DFT results

rev-vdW-DF2 run on reaction AlI* → Al* + I* on Al-terminated D023-ZrAl3(110) (remark: this method puts whole depositions too far uphill) finished: reaction energy at infinite separation of the adsorbed species = -0.43 eV
RPBE//rev-vdW-DF2 run on reaction Al(N(CH3)2)2(iPr-amd)* → Al(N(CH3)2)2* + iPr-amd* on Al-terminated NiAl(100), iPr-amd: N,N'-diisopropylacetamidinate (remark: this method puts whole depositions too far uphill) finished: reaction energy at infinite separation of the adsorbed species = -1.67 eV
RPBE//r2SCAN+rVV10 run on clean Ge(001)-2×1, reaction SnCl2(g) → SnCl2* (addition to dangling bonds; the Sn atom bridges the two sites) at neighbouring atoms of two dimers in one row (bare Ge and bare Ge), 2.56 nm² cell (remark: not checked against measurements; other bonds change too) finished: E_rxn (product vs. separated reactants) = -0.93 eV
rev-vdW-DF2 run on the reaction HI* → H* + I* on Si-terminated NbSi2(10-12) precovered with 5.2 I per nm², 1.53 nm² cell (remark: not checked against measurements) finished: reaction energy at infinite separation of the adsorbed species = -1.11 eV
optB88-vdW//rev-vdW-DF2 run on H loss from adsorbed CH₃CH₂OH to give CH₃CHOH* and H* on Ir(111) after preadsorption of 1.9 C5H5 per nm², surface cell area 1.61 nm² (remark: not checked against measurements; the layer has a lower arrangement that the search missed) finished: reaction energy at infinite separation of the adsorbed species = -0.16 eV
optB88-vdW//rev-vdW-DF2 run on SiHF(ads) → SiF(ads) + H(ads) on CoSi₂(110) with mixed Co/Si termination (remark: not checked against measurements) finished: reaction energy at infinite separation of the adsorbed species = -0.28 eV
HSE06-D3(BJ)//r2SCAN+rVV10 with a ωB97M-V cluster correction run on F-terminated Si(100)-(2×1), one F per dimer atom, etch step (*Ge)2(*SiF)SiF + F(g) → (*Ge)(*SiF)SiF2 + *Ge• (F• breaking the Si-Ge back bond, from the Si side; Ge in place of two of the site's Si neighbours), 1.18 nm² surface cell (remark: not checked against measurements; its electronic state is in doubt) finished: product energy with respect to the separated reactants = -3.79 eV
r2SCAN+rVV10 run on Al₂SiO₅ glass, reaction Si-O + H2 → Si-H + H-O of one molecule with one Si-O bond, one bond chosen as representative, 1.61 Å long, coordination 4 O at the attacked Si and 2 Si at the leaving O, angle at that O 144° (remark: this method missed its lab check on reaction energies; a learned potential made the glass; the search is unsure in glasses with a metal) finished: energy of reaction from the separated gas molecule and glass, negative when energetically favored = 1.52 eV
rev-vdW-DF2//r2SCAN+rVV10 run on otherwise clean Si(001)-2×1 with one C atom in the nearest like top site not bonded to the site, reaction PH2* → PH* + H* (decomposition of an adsorbed fragment; the group's H moves to a surface Si atom that is two bonds from its site) at the two atoms of one dimer (Si-PH2 and Si-H), 2.36 nm² surface cell (remark: not checked against measurements; a bare dimer is flat rather than buckled in some state; its electronic state is in doubt) finished: energy of the products relative to the reactants = 0.41 eV
optB88-vdW//rev-vdW-DF2 run on the reaction Si2H6* + F* → SiH3SiH2* + HF* on Si-terminated IrSi(011) (axes b < a < c) precovered with 5.1 F per nm², 1.57 nm² cell (remark: not checked against measurements; an adsorbed state may be short-lived; it may split as it lands; the surface itself rearranges; the layer rearranges into a higher form than its reference, and a lower one may exist; a bond is so stretched that an adsorbate may be little more than its pieces) finished: reaction energy at infinite separation of the adsorbed species = -0.91 eV
r2SCAN+rVV10 run on GeO₂ glass, reaction Ge-O + HBr → Ge-Br + H-O of one molecule with one Ge-O bond, one bond chosen as representative, 1.76 Å long, coordination 4 O at the attacked Ge and 2 Ge at the leaving O, angle at that O 116° (remark: this method missed its lab check on reaction energies; a learned potential made the glass; the attacked bond doesn't fully break) finished: energy of reaction from the separated gas molecule and glass, negative when energetically favored = 0.41 eV
rev-vdW-DF2//r2SCAN+rVV10 run on otherwise hydrogen-covered germanium (111) surface, reaction Cl* + H* → HCl(g) (recombinative desorption) at two neighbouring top atoms (Ge-Cl and Sn-H), 1.25 nm² surface cell (remark: not checked against measurements; its electronic state is in doubt) finished: reaction energy with products still adsorbed = 1.31 eV, energy cost of desorbing the gaseous product from the surface = 0.22 eV